Calculated properties

[r2SCAN+U and HSE06] ZnMnF4 (space group Pnc2) (remark: signs depend on the cell's orientation): piezoelectric coefficient d15 = -13.6 pC/N, piezoelectric coefficient d24 = -2.5 pC/N, piezoelectric coefficient d31 = -0.5 pC/N, piezoelectric coefficient d32 = 3.1 pC/N, piezoelectric coefficient d33 = -4.1 pC/N
[r2SCAN] Zn(IO3)2 (space group P21) (remark: signs depend on the cell's orientation): piezoelectric coefficient d34 = -34.1 pC/N, piezoelectric coefficient d36 = 3.5 pC/N
[r2SCAN] GaVO4 (space group Pnc2) (remark: signs depend on the cell's orientation): piezoelectric coefficient d15 = -3.9 pC/N, piezoelectric coefficient d24 = 194 pC/N, piezoelectric coefficient d31 = 1.2 pC/N, piezoelectric coefficient d32 = -0.6 pC/N, piezoelectric coefficient d33 = 4.4 pC/N
[r2SCAN+rVV10 and r2SCAN] Mg4ZnSe5 (space group R3m) (remark: signs depend on the cell's orientation): piezoelectric coefficient d15 = 6.6 pC/N, piezoelectric coefficient d22 = 2.3 pC/N, piezoelectric coefficient d31 = 2.1 pC/N, piezoelectric coefficient d33 = -4.1 pC/N
[r2SCAN+rVV10 and r2SCAN] 4H-PbI2 (remark: signs depend on the cell's orientation): piezoelectric coefficient d15 = 11.1 pC/N, piezoelectric coefficient d31 = 0.3 pC/N, piezoelectric coefficient d33 = -0.3 pC/N
[r2SCAN] InAl3(BO3)4 (space group R32, #155) (remark: signs depend on the cell's orientation): piezoelectric coefficient d11 = 1.5 pC/N, piezoelectric coefficient d14 = -2.1 pC/N
[r2SCAN] Zr2Ni2GaSb (space group I-42d) (remark: signs depend on the cell's orientation): piezoelectric coefficient d14 = -3.0 pC/N, piezoelectric coefficient d36 = -2.6 pC/N
[r2SCAN+rVV10 and r2SCAN] AgScTe2 (space group R3m, #160) (remark: signs depend on the cell's orientation): piezoelectric coefficient d15 = 19.3 pC/N, piezoelectric coefficient d22 = -6.7 pC/N, piezoelectric coefficient d31 = 3.3 pC/N, piezoelectric coefficient d33 = -4.2 pC/N
[r2SCAN] ordered AgTe0.5S1.5 (space group Cc, #9) (remark: signs depend on the cell's orientation): piezoelectric coefficient d11 = -0.7 pC/N, piezoelectric coefficient d12 = 5.0 pC/N, piezoelectric coefficient d13 = -17.1 pC/N, piezoelectric coefficient d15 = 46.9 pC/N, piezoelectric coefficient d24 = 15.2 pC/N, piezoelectric coefficient d26 = 1.5 pC/N
[r2SCAN+U and HSE06] SrLa2Fe2O7 (space group I4mm, #107) (remark: signs depend on the cell's orientation): piezoelectric coefficient d15 = -11.4 pC/N, piezoelectric coefficient d31 = 3.5 pC/N, piezoelectric coefficient d33 = -10.8 pC/N
[r2SCAN] BPSe4 (space group I-4, #82) (remark: signs depend on the cell's orientation): piezoelectric coefficient d14 = -2.2 pC/N, piezoelectric coefficient d15 = 2.0 pC/N, piezoelectric coefficient d31 = -0.1 pC/N, piezoelectric coefficient d36 = 1.3 pC/N
[r2SCAN+rVV10 and r2SCAN] HgCd3S4 (space group P-43m) (remark: signs depend on the cell's orientation): piezoelectric coefficient d14 = 18.4 pC/N
[r2SCAN] BiMg2RhO6 (space group R3, #146) (remark: signs depend on the cell's orientation): piezoelectric coefficient d11 = 1.1 pC/N, piezoelectric coefficient d14 = 1.4 pC/N, piezoelectric coefficient d15 = 1.0 pC/N, piezoelectric coefficient d22 = -0.2 pC/N, piezoelectric coefficient d31 = 0.9 pC/N, piezoelectric coefficient d33 = 0.8 pC/N
[r2SCAN+rVV10 and r2SCAN] Ga2Te2Se (space group Cc, #9) (remark: signs depend on the cell's orientation): piezoelectric coefficient d31 = 0.2 pC/N, piezoelectric coefficient d32 = -3.8 pC/N, piezoelectric coefficient d33 = 3.8 pC/N, piezoelectric coefficient d35 = -1.9 pC/N
[r2SCAN] Ag2ZnSnS4 (space group I-4) (remark: signs depend on the cell's orientation): piezoelectric coefficient d14 = 16.2 pC/N, piezoelectric coefficient d15 = -0.8 pC/N, piezoelectric coefficient d31 = 0.3 pC/N, piezoelectric coefficient d36 = 7.8 pC/N
[r2SCAN] BaHfGe2O7 (space group C2, #5) (remark: signs depend on the cell's orientation): piezoelectric coefficient d34 = 0.2 pC/N, piezoelectric coefficient d36 = -7.6 pC/N
[r2SCAN] CuBC4N4 (space group P-43m, #215) (remark: signs depend on the cell's orientation): piezoelectric coefficient d14 = -10.1 pC/N
[r2SCAN] Hg3AsS4Br (space group P6_3mc, #186) (remark: signs depend on the cell's orientation): piezoelectric coefficient d15 = -2.3 pC/N, piezoelectric coefficient d31 = -1.4 pC/N, piezoelectric coefficient d33 = 12.8 pC/N
[r2SCAN] Zr2Pd2AlBi (space group I-42d) (remark: signs depend on the cell's orientation): piezoelectric coefficient d14 = -2.7 pC/N, piezoelectric coefficient d36 = -1.5 pC/N
[r2SCAN] YNbIr2Sb2 (space group Pmn2_1, #31) (remark: signs depend on the cell's orientation): piezoelectric coefficient d15 = 2.8 pC/N, piezoelectric coefficient d24 = 1.4 pC/N, piezoelectric coefficient d31 = 1.2 pC/N, piezoelectric coefficient d32 = -0.6 pC/N, piezoelectric coefficient d33 = 0.7 pC/N
[r2SCAN] 10H-ZnS (remark: signs depend on the cell's orientation): piezoelectric coefficient d15 = -2.6 pC/N, piezoelectric coefficient d31 = -0.8 pC/N, piezoelectric coefficient d33 = 1.6 pC/N
[r2SCAN+U and HSE06] MgHfV2O6 (space group P1, #1) (remark: signs depend on the cell's orientation): piezoelectric coefficient d31 = 0.9 pC/N, piezoelectric coefficient d32 = 0.9 pC/N, piezoelectric coefficient d33 = -3.2 pC/N, piezoelectric coefficient d34 = -0.2 pC/N, piezoelectric coefficient d35 = 0.3 pC/N, piezoelectric coefficient d36 = 1.0 pC/N
[r2SCAN+U and HSE06] BiNiO3 (space group R3, #146) (remark: signs depend on the cell's orientation): piezoelectric coefficient d11 = 1.2 pC/N, piezoelectric coefficient d14 = -2.4 pC/N, piezoelectric coefficient d15 = -3.2 pC/N, piezoelectric coefficient d22 = -2.0 pC/N, piezoelectric coefficient d31 = 0.5 pC/N, piezoelectric coefficient d33 = 4.9 pC/N
[r2SCAN+rVV10 and r2SCAN] TeSe2 (space group C2, #5) (remark: signs depend on the cell's orientation): piezoelectric coefficient d14 = 38.0 pC/N, piezoelectric coefficient d16 = 90.1 pC/N, piezoelectric coefficient d21 = 70.9 pC/N, piezoelectric coefficient d22 = -101 pC/N, piezoelectric coefficient d23 = 1.5 pC/N, piezoelectric coefficient d25 = -39.2 pC/N
[r2SCAN] V2WO8 (space group Cm) (remark: signs depend on the cell's orientation): piezoelectric coefficient d31 = 4.3 pC/N, piezoelectric coefficient d32 = 3.9 pC/N, piezoelectric coefficient d33 = -24.1 pC/N, piezoelectric coefficient d35 = -1.5 pC/N
[r2SCAN+rVV10 and HSE06] Na6MnTe4 (space group P6_3mc, #186) (remark: signs depend on the cell's orientation): piezoelectric coefficient d15 = 9.8 pC/N, piezoelectric coefficient d31 = 7.3 pC/N, piezoelectric coefficient d33 = -20.7 pC/N
[r2SCAN] ZnAlAsS (space group R3m) (remark: signs depend on the cell's orientation): piezoelectric coefficient d15 = -0.7 pC/N, piezoelectric coefficient d22 = -0.4 pC/N, piezoelectric coefficient d31 = -0.6 pC/N, piezoelectric coefficient d33 = -0.9 pC/N
[r2SCAN] IrPSe (space group Pca21) (remark: signs depend on the cell's orientation): piezoelectric coefficient d15 = 0.5 pC/N, piezoelectric coefficient d24 = -0.9 pC/N, piezoelectric coefficient d31 = 0.3 pC/N, piezoelectric coefficient d32 = -0.7 pC/N, piezoelectric coefficient d33 = 0.2 pC/N
[r2SCAN] BaGeB2Se6 (space group P1, #1) (remark: signs depend on the cell's orientation): piezoelectric coefficient d11 = 2.0 pC/N, piezoelectric coefficient d12 = -2.3 pC/N, piezoelectric coefficient d13 = 1.6 pC/N, piezoelectric coefficient d14 = -3.2 pC/N, piezoelectric coefficient d15 = 3.0 pC/N, piezoelectric coefficient d16 = 23.2 pC/N
[r2SCAN] Na4Al3Ge3O12Br (space group P-43n, #218) (remark: signs depend on the cell's orientation): piezoelectric coefficient d14 = 7.3 pC/N
[r2SCAN+U and HSE06] Ce(HCO2)3 (space group R3m, #160) (remark: signs depend on the cell's orientation): piezoelectric coefficient d15 = -8.9 pC/N, piezoelectric coefficient d22 = 4.5 pC/N, piezoelectric coefficient d31 = 0.7 pC/N, piezoelectric coefficient d33 = -3.9 pC/N
[r2SCAN+rVV10 and r2SCAN] AgAlGeTe4 (space group I-4, #82) (remark: signs depend on the cell's orientation): piezoelectric coefficient d14 = 1.2 pC/N, piezoelectric coefficient d15 = 2.8 pC/N, piezoelectric coefficient d31 = 4.0 pC/N, piezoelectric coefficient d36 = 3.4 pC/N